With transition-state theory on r2SCAN+rVV10, we obtain for the reaction [C5H7O2]* + Mo(cht)(CO)3 → [C5H7O2]Mo(cht)(CO)2* + CO (Mo(cht)(CO)3 = tricarbonyl(cycloheptatriene)molybdenum) at a full inhibitor layer of acetylacetone (enol) (bound by Hacac → C5H7O2* + ½ H2; 3.4 per nm²), less one molecule per cell, on bare TiN(100) (1.78 nm² cell, gas at 10 Pa) (remark: not checked against measurements; a spectator ligand has slipped on or left its metal; with estimated vibrations) a log10 of the net rate per site in s⁻¹ at 150 °C, for this reaction in the absence of competing ones of -16.0, a log10 of the net rate per site in s⁻¹ at 250 °C, for this reaction in the absence of competing ones of -13.5 and a log10 of the net rate per site in s⁻¹ at 350 °C, for this reaction in the absence of competing ones of -11.8.
With transition-state theory on optB88-vdW//r2SCAN+rVV10, we obtain for the reaction [C6H5FN]* + Ru(tmm)(CO)3 → [C6H5FN]Ru(tmm)(CO)2* + CO (Ru(tmm)(CO)3 = tricarbonyl(trimethylenemethane)ruthenium) at a full inhibitor layer of FC6H4NH2 (bound by FC6H4NH2 → C6H5NF* + ½ H2; 2.5 per nm²), less one molecule per cell, on bare Ru(0001) surface (A = 1.57 nm², P = 10 Pa) (remark: not checked against measurements; from a constrained structure, not a true saddle; with estimated vibrations) a log10(k/s⁻¹) from the adsorbed state at 250 °C of 3.6.
Calculations on the reaction ZrCp(NMe2)3 → Zr(C5H5)(NMe2)2* + NMe2* (ZrCp(NMe2)3 = (cyclopentadienyl)tris(dimethylamido)zirconium) at a full inhibitor layer of (dimethylamino)trimethylsilane (bound by SiMe3(NMe2) → SiC5H14N* + ½ H2; 2.0 per nm²) on bare W(110) surface (surface cell area 1.48 nm²) with optB88-vdW//r2SCAN+rVV10 (remark: not checked against measurements; an unconfirmed saddle; the inhibitors move aside, over an unknown barrier) yield a TS energy relative to separated reactants of 1.95 eV, a reaction barrier from the adsorbed state of 2.94 eV and a ΔE_TS = E_TS(with inhibitor) − E_TS(without inhibitor), best site on each surface of 4.50 eV.
Calculations on the reaction Ru(dmbd)(CO)2* + H2 → RuH(CO)2(dmbd·H)* on HfO2 (amorphous, 6.7 OH/nm²) with the adsorbate from Ru(dmbd)(CO)3 → Ru(dmbd)(CO)2* + CO (surface cell area 1.19 nm²) with rev-vdW-DF2//r2SCAN+rVV10 (remark: not checked against measurements; one patch of a glass that a learned potential made; the precursor's own reaction is doubtful) yield a reaction barrier from the adsorbed state of 1.58 eV, a TS energy relative to separated reactants of 1.48 eV and a reaction energy with the products still adsorbed, referenced to the separated reactants of -0.46 eV.